Simulation summary

r2SCAN+U+rVV10 predicts that CrVO$_{2}$Br$_{2}$ (Pmm2, #25) has a Weiss temperature of 104 K.
r2SCAN predicts that Ta$_{2}$Cr$_{3}$Si (R$\bar{3}$m, #166) has a stiffness coefficient c$_{11}$ of 451 GPa, a stiffness coefficient c$_{12}$ of 172 GPa, a stiffness coefficient c$_{13}$ of 141 GPa, a stiffness coefficient c$_{33}$ of 485 GPa, a stiffness coefficient c$_{44}$ of 139 GPa and a stiffness coefficient c$_{14}$ of 7.2 GPa.